Simulation summary

Within r²SCAN with semicore states, a Zn atom (bonded to 4 O at 1.97 to 2.02 Å) in low-density a-InGaZnO4 model with ρ = 5.53 g·cm⁻³ (defect-free quenched configuration #8) (remark: such values missed their lab check; a learned potential made the glass) is found to have an electric quadrupole interaction constant C_Q(⁶⁷Zn) of -19.0 MHz.